compound; case; functional; remark; 298 K enthalpy referenced to the isolated reactants [kJ mol⁻¹]
product-side complex along the gas-phase abstraction path from WBr₅ + CH₃ to WBr₄ + CH₃Br; spin triplet; r2SCAN-D4//ωB97X-D3(BJ); "not checked against measurements; strong spin-orbit coupling is left out"; -116.8
an intermediate of the gas-phase ligand exchange MoH2Cp2 + AlCl3 → MoH2CpCl + AlCpCl2; singlet, with both the old and the new bonds; r2SCAN-D4//ωB97X-D3(BJ); not checked against measurements; 23.2
an intermediate of the gas-phase ligand exchange IrF6 + SiH(CH3)3 → IrHF5 + SiF(CH3)3; quartet, whose only reacting bonds are the old Ir-F and the new Si-F; ωB97M-V//ωB97X-D3(BJ); "not checked against measurements; strong spin-orbit coupling is left out"; -110.6
the reactant complex of the gas-phase protolysis TiF4 + (CH3)3CNH2 → Ti((CH3)3CNH)F3 + HF; singlet; ωB97M-V//ωB97X-D3(BJ); not checked against measurements; -82.9
the reactant complex of the gas-phase reaction Hf(CH3O)3Cp + Si(OH)2(OSiH3)2 → Hf(OSi(OH)(OSiH3)2)(CH3O)2Cp + CH3OH; "singlet; second reactant: a molecular model of a geminal silanol; surface modeled: silica"; PBE0-D3(BJ)//ωB97X-D3(BJ); not checked against measurements; -67.8
product complex for the gas-phase ligand-exchange reaction SnCl₄ + AlH₃ → SnHCl₃ + AlH₂Cl; spin singlet; PW6B95-D3(BJ)//ωB97X-D3(BJ); not checked against measurements; -142.9
reactant-complex minimum on the gas-phase potential energy surface for the oxidative addition Pt(CH₃)₂(CO) + Si₂H₆ → Pt(SiH₃)₂(CH₃)₂(CO); spin singlet; PBE0-D3(BJ)//ωB97X-D3(BJ); not checked against measurements; -100.0
reactant complex of the gas-phase abstraction Ir(EtCp)(cod) + H → Ir(cyclo[C(CHCH3)CHCHCHCH])(cod) + H2; "doublet; cod: 1,5-cyclooctadiene"; ωB97M-V//ωB97X-D3(BJ); not checked against measurements; 0.9
product complex for the gas-phase ligand-exchange reaction In(CH₃)₃ + AlCl₃ → In(CH₃)₂Cl + Al(CH₃)Cl₂; spin singlet; ωB97M-V//ωB97X-D3(BJ); not checked against measurements; -165.0
product complex for the gas-phase ligand-exchange reaction RhCl(PF₃)₂ + Zn(C₂H₅)₂ → Rh(C₂H₅)(PF₃)₂ + Zn(C₂H₅)Cl; spin singlet; ωB97M-V//ωB97X-D3(BJ); not checked against measurements; -166.2
the reactant complex of the gas-phase protolysis Pt(acac)2 + HCOOH → Pt(HCOO)(acac) + Hacac; "singlet; Hacac: acetylacetone (enol), acac: acetylacetonate"; PBE0-D3(BJ)//ωB97X-D3(BJ); not checked against measurements; -38.0
entrance-channel complex of the gas-phase WOCl₄ + AlH(CH₃)₂ → WH(O)Cl₃ + Al(CH₃)₂Cl exchange reaction; spin singlet; ωB97M-V//ωB97X-D3(BJ); not checked against measurements; -96.8